Computed values

| crystal | case | theory | remark | quadrupole coupling C_Q of ¹⁷O [MHz] |
|---|---|---|---|---|
| amorphous InGaZnO4 of low density (4.75 g/cm³) | O atom (bonded to 1 In, 1 Ga and 1 Zn at 1.83 to 2.06 Å), defect-free, quenched sample 1 | LAK on r2SCAN geometries | such values missed their lab check; a learned potential made the glass | 4.54 |